Calculated properties

r2SCAN predicts that VCo₂Al in P4/mmm has a crystallographic density Dx of 6.939 g/cm³, an average nearest-neighbor distance ⟨dNN⟩ of 2.467 Å, a unit-cell parameter a of 5.710 Å, a cell length c of 5.748 Å and a mean bond length between the V site and its 8 nearest neighbours of 2.471 Å.